* tin bismuth phosphide SnBiP2 [R-3m]: r2SCAN ⟨V_Bader⟩(Sn) 19.9 Å^3, ⟨V_Bader⟩(Bi) 24.0 Å^3, ⟨V_Bader⟩(P) 23.9 Å^3
* YCuSe2 [Pnma]: r2SCAN ⟨V_Bader⟩(Y) 15.1 Å^3, ⟨V_Bader⟩(Cu) 14.7 Å^3, ⟨V_Bader⟩(Se) 32.1 Å^3